[scalar-relativistic r²SCAN] Co–Tc pair (neutral atoms, isolated), lowest-lying state found, measured from the free-atom dissociation limit (remark: not checked against measurements): V(r = 0.6 Å) = 1001.2 eV, V(r = 0.7 Å) = 535.5 eV, V(r = 0.8 Å) = 298.6 eV
[DFT (r2SCAN)] amorphous indium gallium zinc oxide with an atomic ratio of In:Ga:Zn = 4:2:3, O atom (bonded to 2 In and 2 Zn; 3.25 Å from the defect) at interstitial H (charge +1; as a hydroxyl; nearest metals Zn at 2.4 Å, In at 2.5 Å, Zn at 2.5 Å, In at 2.6 Å and In at 2.6 Å) (remark: not checked against measurements; a learned potential made the glass; without the cell's charged background, about 0.2 eV higher per unit of positive charge; with the core hole its sign may differ): O 1s XPS binding energy shift (initial-state approximation) referenced to the mean of all O sites in the defect-free film = 0.27 eV, O 1s BE shift (initial state only, same atom, defective minus pristine) = 0.01 eV
[HSE06 on r²SCAN geometries] low-density non-crystalline InGaZnO4 (mass density 5.24 g/cm³), O atom (bonded to 1 In, 1 Ga and 1 Zn; 3.92 Å from the defect) at an O vacancy holding one H (charge +1; as H on metal; the missing O was bonded to 1 Ga and 2 Zn; nearest metals Ga at 1.6 Å, Zn at 2.0 Å, Zn at 2.1 Å, Zn at 3.4 Å and Ga at 3.6 Å) (remark: such values missed their lab check; a learned potential made the glass): electric quadrupole coupling constant C_Q of the O-17 nucleus = 2.88 MHz
[r²SCAN+rVV10//PBE0-D3(BJ)] gas-phase reaction Al(EtCp)Cl2 → Al(cyclo[C(CH2)CHCHCHCH])Cl2 + CH3 (remark: not checked against measurements): molar reaction enthalpy at 298 K = 297.0 kJ/mol